Computed values

crystal & system & functional & remark & orientationally averaged ε$_{∞}$ \\
\hline
Ce-doped tetragonal Hf$_{0.5}$Zr$_{0.5}$O$_{2}$ (P42/nmc) with 6.25% of the cation sites substituted & coherent with the (111) plane of the polar phase at +2% biaxial strain, in its own most stable orientation, one SQS supercell (Hf$_{15}$Zr$_{15}$Ce$_{2}$O$_{64}$) & DFT-PBEsol & not checked against measurements; the tetragonal cell is distorted, and is tetragonal only on average & 5.48 \\
Ti-doped tetragonal HfO$_{2}$ (P42/nmc) with 12.5% of the cation sites substituted & coherent with the (111) plane of the polar phase at 0% biaxial strain, in its own most stable orientation, one SQS supercell (Hf$_{28}$Ti$_{4}$O$_{64}$) & DFT (LDA) & not checked against measurements; the tetragonal cell is distorted, and is tetragonal only on average & 5.35 \\
Bi-doped m-ZrO$_{2}$ (P21/c), 18.8 cat% Bi, with 4.69% compensating O vacancies & fully relaxed, single Zr$_{26}$Bi$_{6}$O$_{61}$ SQS & DFT-r2SCAN & not checked against measurements & 5.12 \\
tetragonal (P42/nmc) ZrO2 with Lu on 6.25% of the cation sites and compensating vacancies on 1.56% of the O sites & clamped to the polar phase's (111) plane at -2% biaxial strain, in its own lowest orientation, one quasi-random Zr30Lu2O63 cell & DFT (LDA) & not checked against measurements & 5.53 \\
(Y, Mo)-codoped t-ZrO$_{2}$ (P42/nmc) with dopants on 12.5% and 6.25% of cation sites, respectively & fully relaxed, single Zr$_{26}$Y$_{4}$Mo$_{2}$O$_{64}$ SQS & DFT-HSE06 & not checked against measurements; the tetragonal cell is distorted, and is tetragonal only on average & 4.68 \\
P42/nmc tetragonal Hf$_{0.5}$Zr$_{0.5}$O$_{2}$, Sc on 6.25% of cation sites, compensating O vacancies on 1.56% of O sites & coherent with the (111) plane of the polar phase at +3% biaxial strain, in its own most stable orientation, one SQS supercell (Hf$_{15}$Zr$_{15}$Sc$_{2}$O$_{63}$) & DFT-PBEsol & not checked against measurements; the tetragonal cell is distorted, and is tetragonal only on average & 5.24 \\
Hf$_{0.5}$Zr$_{0.5}$O$_{2}$:Ga,Ta (3.12 and 3.12 cat%, respectively) in the monoclinic P21/c phase & fully relaxed, single Hf$_{15}$Zr$_{15}$GaTaO$_{64}$ SQS & DFT (LDA) & not checked against measurements & 5.17 \\
monoclinic Hf$_{0.5}$Zr$_{0.5}$O$_{2}$ of space group P21/c doped with La (3.12% of cation sites) and Sc (3.12% of cation sites), compensated by vacancies on 1.56% of O sites & fully relaxed, single Hf$_{15}$Zr$_{15}$LaScO$_{63}$ SQS & DFT-PBEsol & not checked against measurements & 5.10 \\
Ho-doped m-Hf$_{0.5}$Zr$_{0.5}$O$_{2}$ (P21/c), 6.25 cat% Ho, with 1.56% compensating O vacancies & fully relaxed, single Hf$_{15}$Zr$_{15}$Ho$_{2}$O$_{63}$ SQS & r²SCAN+rVV10 & not checked against measurements & 4.65 \\
(Sc, Ta)-codoped t-ZrO$_{2}$ (P42/nmc) with dopants on 3.12% and 3.12% of cation sites, respectively & fully relaxed, single Zr$_{30}$ScTaO$_{64}$ SQS & DFT (LDA) & not checked against measurements & 5.60 \\
m-Hf$_{0.75}$Zr$_{0.25}$O$_{2}$ (P21/c) & fully relaxed, single Hf$_{24}$Zr$_{8}$O$_{64}$ SQS & DFT-r2SCAN & not checked against measurements & 4.63 \\
monoclinic (P21/c) HfO2 with Mg on 9.38% of the cation sites and compensating vacancies on 4.69% of the O sites & stress-free, one quasi-random Hf29Mg3O61 cell & DFT-r2SCAN & not checked against measurements & 4.35 \\
(Sc, Nb)-codoped t-HfO$_{2}$ (P42/nmc) with dopants on 3.12% and 3.12% of cation sites, respectively & fully relaxed, single Hf$_{30}$ScNbO$_{64}$ SQS & DFT-PBEsol & not checked against measurements & 5.23 \\
tetragonal (P42/nmc) HfO2 with Sc on 6.25% of the cation sites and compensating vacancies on 1.56% of the O sites & clamped to the polar phase's (001) plane at 0% biaxial strain, in its own lowest orientation, one quasi-random Hf30Sc2O63 cell & DFT-PBEsol & not checked against measurements; the tetragonal cell is distorted, and is tetragonal only on average & 5.07 \\
tetragonal (P42/nmc) ZrO2 with Al on 12.5% of the cation sites, Ti on 6.25% of the cation sites and compensating vacancies on 3.12% of the O sites & stress-free, one quasi-random Zr26Al4Ti2O62 cell & DFT-r2SCAN & not checked against measurements; the tetragonal cell is distorted, and is tetragonal only on average & 4.77 \\
Ce-doped tetragonal ZrO$_{2}$ (P42/nmc) with 18.8% of the cation sites substituted & fully relaxed, single Zr$_{26}$Ce$_{6}$O$_{64}$ SQS & DFT-r2SCAN & not checked against measurements & 5.46 \\
polar orthorhombic (Pca21) HfO2 with La on 12.5% of the cation sites and compensating vacancies on 3.12% of the O sites & stress-free, one quasi-random Hf28La4O62 cell & DFT-PBEsol & not checked against measurements & 5.06 \\
tetragonal (P42/nmc) ZrO2 with Fe on 12.5% of the cation sites and compensating vacancies on 3.12% of the O sites & stress-free, one quasi-random Zr28Fe4O62 cell & r²SCAN+rVV10 & not checked against measurements; the tetragonal cell is distorted, and is tetragonal only on average & 5.22 \\
Hf$_{0.5}$Zr$_{0.5}$O$_{2}$:Gd,Ta (6.25 and 6.25 cat%, respectively) in the monoclinic P21/c phase & fully relaxed, single Hf$_{14}$Zr$_{14}$Gd$_{2}$Ta$_{2}$O$_{64}$ SQS & DFT (LDA) & not checked against measurements & 5.18 \\
polar orthorhombic (Pca21) ZrO2 & stress-free & DFT-r2SCAN & not checked against measurements & 5.04 \\
tetragonal (P42/nmc) HfO2 with Nd on 6.25% of the cation sites and compensating vacancies on 1.56% of the O sites & clamped to the polar phase's (001) plane at -2% biaxial strain, in its own lowest orientation, one quasi-random Hf30Nd2O63 cell & r²SCAN+rVV10 & not checked against measurements; the tetragonal cell is distorted, and is tetragonal only on average & 4.73 \\
monoclinic ZrO$_{2}$ of space group P21/c doped with La (12.5% of cation sites) and Ce (6.25% of cation sites), compensated by vacancies on 3.12% of O sites & fully relaxed, single Zr$_{26}$La$_{4}$Ce$_{2}$O$_{62}$ SQS & DFT-HSE06 & not checked against measurements & 4.47 \\
tetragonal (P42/nmc) Hf0.5Zr0.5O2 with Sr on 3.12% of the cation sites and compensating vacancies on 1.56% of the O sites & clamped to the polar phase's (111) plane at -1% biaxial strain, in its own lowest orientation, one quasi-random Zr16Hf15SrO63 cell & DFT-PBEsol & not checked against measurements; the tetragonal cell is distorted, and is tetragonal only on average & 5.30 \\
P42/nmc tetragonal HfO$_{2}$, Sr on 3.12% of cation sites, compensating O vacancies on 1.56% of O sites & coherent with the (111) plane of the polar phase at +1% biaxial strain, in its own most stable orientation, one SQS supercell (Hf$_{31}$SrO$_{63}$) & DFT-PBEsol & not checked against measurements; the tetragonal cell is distorted, and is tetragonal only on average & 5.07 \\